Calculations on interstitial indium ($\mathrm{In_{i}}$) diffusion in zinc blende AlAs (q = +1) with RPA+ on r2SCAN's orbitals yield a migration barrier in all three dimensions of 0.67 eV.